## F<sub>4</sub>MgNa<sub>2</sub> (I4/mmm)
r2SCAN0 results
formation energy: -3.4 eV/atom

## Mg<sub>3</sub>Sm<sub>2</sub>Zn (R-3m)
r2SCAN meta-GGA results
formation energy: -0.2 eV/atom

## Ag2PtBr5 (P-1)
r2SCAN+rVV10 results
formation energy: -0.4 eV/atom

## Bi2O3 (C2/c)
GGA-PBE results
formation energy: -1.2 eV/atom
measured: Bi2O3 (monoclinic, P21/c): formation enthalpy -574 kJ/mol (298 K)

## NaOH·2H<sub>2</sub>O (Pmm2)
r2SCAN+rVV10 results
formation energy: -1.2 eV/atom

## CrF<sub>6</sub>Hf (I4/mmm)
r2SCAN+rVV10 results
formation energy: -3.5 eV/atom

## Eu<sub>2</sub>F<sub>2</sub>HI (P-3m1)
r2SCAN+rVV10 results
formation energy: -2.7 eV/atom

## rock-salt HgTe (Fm-3m)
r2SCAN+D4 results
formation energy: -0.1 eV/atom
measured: HgTe (F-43m): formation enthalpy -33.9 kJ/mol, or -0.176 eV/atom (298 K)

## BO<sub>3</sub>Rh (R-3c)
r2SCAN+rVV10 results
formation energy: -1.8 eV/atom

## C<sub>2</sub>CoSc (P4/nmm)
GGA-PBE results
formation energy: -0.3 eV/atom

## TiCl2F2 (C2/m)
r2SCAN+rVV10 results
formation energy: -2.8 eV/atom

## Fe<sub>3</sub>MnN<sub>4</sub> (P3m1)
r2SCAN meta-GGA results
formation energy: -0.2 eV/atom